Calculated properties

Within harmonic transition-state theory on optB88-vdW//rev-vdW-DF2, the reaction SiHF2* → SiHF* + F* on Mo/Si-terminated tetragonal MoSi2(110) (remark: the same calculation in rev-vdW-DF2 missed its lab check on barriers) is found to have a log10 of the forward rate constant in s⁻¹ (200 °C) of 6.7, a log10 of the forward rate constant in s⁻¹ (300 °C) of 7.8, a log10 of the forward rate constant in s⁻¹ (400 °C) of 8.6 and a log10 of the backward rate constant in s⁻¹ (300 °C, per site at unit coverages) of 10.5.

Within harmonic transition-state theory on optB88-vdW//rev-vdW-DF2, the reaction cyclo[C(CH2CH2)CHCHCHCH]* + O* → cyclo[C(CHCH2)CHCHCHCH]* + OH* on Mo(110) (remark: the same calculation in rev-vdW-DF2 missed its lab check on barriers) is found to have a log10 of the forward rate constant in s⁻¹ (200 °C, per site at unit coverages) of 1.7, a log10 of the forward rate constant in s⁻¹ (300 °C, per site at unit coverages) of 3.8, a log10 of the forward rate constant in s⁻¹ (400 °C, per site at unit coverages) of 5.2 and a log10 of the backward rate constant in s⁻¹ (300 °C, per site at unit coverages) of 5.9.

Within harmonic transition-state theory on r²SCAN+rVV10//rev-vdW-DF2, Rh(CH2CHCH2)3* dissociation into Rh(CH2CHCH2)2* and CH2CHCH2* on H-precovered Rh(111) (5.1 H/nm²) (slab cell with a surface area of 1.57 nm²) (remark: the same calculation in rev-vdW-DF2 missed its lab check on clean surfaces' barriers; only an estimate, as no saddle converged; the slab's lower magnetic state isn't used; may be too fast, as any rise to the separated fragments isn't counted) is found to have a log10 of the forward rate constant in s⁻¹ (200 °C) of 9.2, a log10 of the forward rate constant in s⁻¹ (300 °C) of 9.9 and a log10 of the forward rate constant in s⁻¹ (400 °C) of 10.4.

HCO(ads) → CO(ads) + H(ads) on Si-terminated TaSi2(10-12) was studied in harmonic transition-state theory on RPBE//rev-vdW-DF2 (remark: the surface itself rearranges), where its log10 of the forward rate constant in s⁻¹ (200 °C) equals 6.1, its log10 of the forward rate constant in s⁻¹ (300 °C) equals 7.4, its log10 of the forward rate constant in s⁻¹ (400 °C) equals 8.4 and its log10 of the backward rate constant in s⁻¹ (300 °C, per site at unit coverages) equals 1.2.

Within harmonic transition-state theory on optB88-vdW//rev-vdW-DF2, the surface reaction Ta(CH3CH(CH2)CH3)(CH3)3Cl(ads) + H(ads) → Ta(CH3)3Cl(ads) + CH3CH(CH3)CH3(ads) on aluminum-terminated Al3Ta(110) (remark: the same calculation in rev-vdW-DF2 missed its lab check on barriers; a lower minimum lies just before the saddle) is found to have a log10 of the forward rate constant in s⁻¹ (200 °C, per site at unit coverages) of 6.0, a log10 of the forward rate constant in s⁻¹ (300 °C, per site at unit coverages) of 7.3 and a log10 of the forward rate constant in s⁻¹ (400 °C, per site at unit coverages) of 8.1.

the reaction Ir(CH3NC(CH2)NCH3)(CO)2* → Ir(CO)2* + CH3NC(CH2)NCH3* on Si-terminated IrSi(011) (axes b < a < c) was studied in harmonic transition-state theory on rev-vdW-DF2 (remark: this method missed its lab check on barriers), where its log10 of the forward rate constant in s⁻¹ (200 °C) equals 7.3, its log10 of the forward rate constant in s⁻¹ (300 °C) equals 8.3, its log10 of the forward rate constant in s⁻¹ (400 °C) equals 9.1 and its log10 of the backward rate constant in s⁻¹ (300 °C, per site at unit coverages) equals 4.0.

CNH(ads) → NH(ads) + C(ads) on Si-terminated Mo3Si(110) was studied in harmonic transition-state theory on rev-vdW-DF2 (remark: this method missed its lab check on barriers), where its log10 of the forward rate constant in s⁻¹ (200 °C) equals -0.7, its log10 of the forward rate constant in s⁻¹ (300 °C) equals 1.3, its log10 of the forward rate constant in s⁻¹ (400 °C) equals 2.7 and its log10 of the backward rate constant in s⁻¹ (300 °C, per site at unit coverages) equals 2.8.

the ring-opening step cyclo[CCHCHCHCH]* -> CHCHCHCCH* on the Ru(10-11) surface was studied in harmonic transition-state theory on optB88-vdW//rev-vdW-DF2 (remark: the same calculation in rev-vdW-DF2 missed its lab check on barriers), where its log10 of the forward rate constant in s⁻¹ (200 °C) equals 8.1, its log10 of the forward rate constant in s⁻¹ (300 °C) equals 9.0, its log10 of the forward rate constant in s⁻¹ (400 °C) equals 9.6 and its log10 of the backward rate constant in s⁻¹ (300 °C) equals 4.8.

Ta(NH)I5(ads) → TaI5(ads) + NH(ads) on ε-TaN(10-11) (N termination) was studied in harmonic transition-state theory on r²SCAN+rVV10//rev-vdW-DF2 (remark: the same calculation in rev-vdW-DF2 missed its lab check on barriers; may include the slab's own magnetism; a pose with a barely broken bond is lower; the path may rise further; the barrier may be far too high, as the path may not begin at the reactant's lowest pose; only an estimate, as no saddle converged; a reactant or product has no intact minimum), where its log10 of the forward rate constant in s⁻¹ (200 °C) equals 7.8, its log10 of the forward rate constant in s⁻¹ (300 °C) equals 8.7 and its log10 of the forward rate constant in s⁻¹ (400 °C) equals 9.4.

formation of cyclo[CH2CH2CH2CHCH2CH2CHCH]* and H* from cyclo[CH2CH2CH2CH2CH2CH2CHCH]* on the Ir(111) facet was studied in harmonic transition-state theory on optB88-vdW//rev-vdW-DF2 (remark: the same calculation in rev-vdW-DF2 missed its lab check on barriers), where its log10 of the forward rate constant in s⁻¹ (200 °C) equals 3.2, its log10 of the forward rate constant in s⁻¹ (300 °C) equals 4.8, its log10 of the forward rate constant in s⁻¹ (400 °C) equals 5.8, its log10 of the backward rate constant in s⁻¹ (300 °C, per site at unit coverages) equals 4.9 and its log10 of the reaction probability per collision from the gas (300 °C) equals 0.0.

Within harmonic transition-state theory on r²SCAN+rVV10//rev-vdW-DF2, the reaction C6H6* → cyclo[CCHCHCHCHCH]* + H* on Si-terminated C54-TiSi2(111) (remark: the same calculation in rev-vdW-DF2 missed its lab check on barriers) is found to have a log10 of the forward rate constant in s⁻¹ (200 °C) of 2.1, a log10 of the forward rate constant in s⁻¹ (300 °C) of 3.8, a log10 of the forward rate constant in s⁻¹ (400 °C) of 5.0, a log10 of the backward rate constant in s⁻¹ (300 °C, per site at unit coverages) of 3.4 and a log10 of the reaction probability per collision from the gas (300 °C) of -7.4.

the transformation of surface-bound Mo(NH)Cl3 into surface-bound Mo(HCl)NCl2 on the Mo/N-terminated (001) facet of β-phase Mo2N was studied in harmonic transition-state theory on r²SCAN+rVV10//rev-vdW-DF2 (remark: the same calculation in rev-vdW-DF2 missed its lab check on barriers; the program warned about an electronic state; no saddle was found on the path), where its log10 of the forward rate constant in s⁻¹ (200 °C) equals -9.1, its log10 of the forward rate constant in s⁻¹ (300 °C) equals -4.9 and its log10 of the forward rate constant in s⁻¹ (400 °C) equals -1.9.